DFT results

BiTeS (C2/m, monoclinic)
functional: HSE06
calculated bandgap energy: 0.08 eV